DFT results

PBE0-D3(BJ) run on gaseous AlCl2(OtBu) finished: r_min(Al–Cl), centre to ligand = 2.073 Å, upper end of the range of central Al to ligand Cl distances = 2.083 Å, Al-O internuclear separation (center-ligand) = 1.661 Å, IAO net atomic charge on the central aluminum atom = 1.17 e, net Bader charge on the Al center = 2.45 e